First-principles data

Within r2SCAN, orthorhombic Ba$_2$LaCu$_4$O$_8$ (Cmmm, No. 65) is found to have a plasma frequency of 2.20 eV, a rms Fermi velocity of 4.22 ×10⁵ m/s, a resistivity times mean free path of 45.4 ×10⁻¹⁶ Ω m², a lowest plasma frequency of 0.46 eV, a highest plasma frequency of 3.72 eV and a resistivity times mean free path along best axis of 16.5 ×10⁻¹⁶ Ω m². Rb3Cd2ZnF9 (P-3m1) was studied in r2SCAN, where its mean Bader basin volume (Rb) equals 24.1 Å³, its mean Bader basin volume (Cd) equals 13.6 Å³, its mean Bader basin volume (Zn) equals 8.5 Å³ and its mean Bader basin volume (F) equals 14.6 Å³.